First-principles data

* HoAuSn in F-43m, +2% biaxial strain in the (001) plane: PBEsol density 10.53 g/cm³, mean distance to the nearest neighbour 2.910 Å, shortest distance from Sn to its first shell of neighbours 2.910 Å, longest distance from Sn to its first shell of neighbours 2.910 Å, strain normal to the (001) plane -1.738 %
* WRe intermetallic in R-3m, external pressure of 16 GPa: PBE density 20.56 g/cm³, mean distance to the nearest neighbour 2.763 Å, shortest distance from W to another atom 2.763 Å